Simulation summary

formula	space group	method	remark	result
Y₂Zr₆SO	Fm3̄m	r2SCAN	-	volume 22.1 Å³ per atom
SnGe₆Se₃Te₄	R3m	r2SCAN	doubtful: the gap is so narrow that the bands may be inverted	harmonic mean of the directional hole effective masses 1.209 mₑ
InMgSb	R3m	PBEsol	-	volume 26.9 Å³ per atom
KHfS₂	R3̄m	r2SCAN	-	density of states within about 0.2 eV of the Fermi energy 0.367 states/eV per atom; average Fermi velocity 5.717 10⁵ m/s; G_VRH 41.40 GPa; polycrystalline Young's modulus (Hill) 102.4 GPa; C11 128.6 GPa; C12 31.74 GPa